Crystal, Case, Functional, Remark, Log10 of the rate constant in s⁻¹ (200 °C), Log10 of the rate constant in s⁻¹ (300 °C), Log10 of the rate constant in s⁻¹ (400 °C)
N migration toward the interior of NiAl at its Al/Ni-terminated (110) facet, "N overlayer of areal density 10.0 nm⁻² (7 atoms per cell), most weakly held atom penetrating from its optimal site no more than 2.15 Å beneath the surface to its optimal site 2.15 to 4.3 Å beneath it, remainder left adsorbed", RPBE + harmonic transition-state theory on rescaled rev-vdW-DF2 geometries and vibrations, "not checked against measurements; the layer reconstructs the surface, and other reconstructions may be lower", 9.6, 10.2, 10.6